Crystal  Space group  Method  Result
BaNi2Ge2  C2/m  r²SCAN  electrons per atom (filled shells, Ge 4p) 3.3; band centre from the Fermi level (filled shells, Ge 4p) -2.94 eV
C4H24B2MgN4  P21212  r2SCAN+rVV10  electrons per atom (filled shells, C 2p) 2.9; band centre from the valence band top (filled shells, C 2p) -4.26 eV